Calculated properties

amorphous 2:3:1 indium-gallium-zinc oxide, O atom (bonded to 1 In and 2 Ga; 1.64 Å from the defect) at interstitial H (charge -1; as a hydroxyl; nearest metals Ga at 2.5 Å, In at 2.5 Å, Ga at 2.6 Å, Ga at 3.0 Å and Ga at 3.0 Å) by LAK on r2SCAN geometries (remark: such values missed their lab check; a learned potential made the glass; it may ionize in a larger cell; metals trap two of the electrons, and in HSE06 such forms are almost never as stable as charge +1) => ¹⁷O quadrupole coupling C_Q (eQV_zz/h) 3.53 MHz
amorphous 2:1:1 indium-gallium-zinc oxide, In atom (neighbours O at 2.05, 2.05, 2.10, 2.17 and 2.35 Å; nearest metal In at 3.29 Å; 4.83 Å from the defect) at an O vacancy (charge +1; the missing O was bonded to 3 In and 1 Ga; nearest metals In at 1.9 Å, Ga at 2.2 Å, In at 2.7 Å, In at 3.4 Å and In at 3.6 Å) by HSE06 on r2SCAN geometries (remark: not checked against measurements; a learned potential made the glass; this method's Ga and In couplings were 30 to 70% too small in two measured radicals; the isotropic part lacks core polarization; this form is never the stable one in HSE06) => ¹¹⁵In isotropic hyperfine coupling constant 136 MHz, ¹¹⁵In A-tensor principal value (smallest by absolute value) 132 MHz, principal ¹¹⁵In hyperfine coupling constant of intermediate magnitude 132 MHz, principal value of A(¹¹⁵In) with the largest magnitude 146 MHz
silicon (100)-(2×1) with a single chlorine on each dimer atom, etch step (*Ge)SiCl3 + Cl(g) → *Ge• + SiCl4(g) (Cl• breaking the last Si-Ge back bond, from the Si side; once the site has reacted with 2 Cl2; Ge in place of three of the site's Si neighbours), lateral cell area of 1.18 nm² by r2SCAN+rVV10 (remark: includes the strain of a crowded layer; other bonds change too; without the halogen atom's spin-orbit coupling) => zero-point vibrational energy correction to the overall reaction energy, separated reactants to separated products 0.02 eV
reaction N2H4* + Cl* → NH2NH* + HCl* on Mo(110) precovered with 8.9 Cl per nm², simulation cell of 1.12 nm² in the surface plane by harmonic transition-state theory on RPBE//rev-vdW-DF2 (remark: the layer rearranges into a higher form than its reference, and a lower one may exist; the barrier may be too high, as the path starts above the reactants' lowest state) => log10 k_fwd (s⁻¹ per site, unit coverages) at 200 °C 12.4, log10 k_fwd (s⁻¹ per site, unit coverages) at 300 °C 12.7, log10 k_fwd (s⁻¹ per site, unit coverages) at 400 °C 13.0, log10 of the backward rate constant in site⁻¹ s⁻¹ at 300 °C and unit coverages 5.1
amorphous SiO2 surface with an OH density of 4.1 nm⁻², reaction O-[C3H9Si]* + ZrCl4 → O-ZrCl3* + [C3H9Si]Cl at a full inhibitor layer of (dimethylamino)trimethylsilane (bound by SiMe3(NMe2) + H* → SiC3H9* + C2H7N; 2.8 per nm²), lateral cell area: 1.45 nm² by HSE06-D3(BJ)//r2SCAN+rVV10 (remark: not checked against measurements; one patch of a glass that a learned potential made; the slab has a lower form) => ETS − E(separated reactants) 1.10 eV, surface reaction barrier starting from the adsorbed state 1.80 eV, reaction energy from the separated reactants to the adsorbed products -0.60 eV, ΔE, separated reactants → separated products -0.20 eV
one boron atom incorporated on the tantalum sublattice of TaSi2 at 0.8 Å below the silicon-terminated (10-12) face, boron relaxes away from the ideal site by RPBE on rescaled rev-vdW-DF2 geometries (remark: the same calculation in rev-vdW-DF2 missed its lab check on pure metals; a host atom moved far off its site; metastable, as the impurity lies lower away from the site; reference state: metastable, as the impurity lies lower away from the site) => ΔE_seg (this site minus the equivalent site at 4.2 Å depth) -1.55 eV
reaction Al(C2H5)2(MeCp)* → Al(C2H5)(MeCp)* + C2H5* on Al/Sc-terminated Al3Sc(111) by RPBE//rev-vdW-DF2 (remark: this method puts whole depositions too far uphill) => energy of reaction with all species adsorbed separately -0.13 eV
short-circuited thin-film capacitor of (001)-oriented P4mm BaTiO3 contacted by the RuO2 planes of two SrRuO3(001) electrodes, 17 cation planes thick, ending in BaO, cubic perovskite SrRuO3 strained to fit the film, abrupt single-domain model, with Sr in place of all the outermost cations at its top interface, polarized toward the top interface by LDA on r2SCAN+rVV10 geometries (remark: the same calculation in HSE06 missed its lab check; sensitive to spin; a band edge may be pinned at the Fermi level) => EC − EF at the interface that the polarisation points away from 0.74 eV, EC − EF at the interface that the polarisation points towards 0.08 eV, depth of the valence-band maximum below the electrode Fermi level (P away from the interface) 1.01 eV, hole barrier height for polarization directed toward the interface 1.67 eV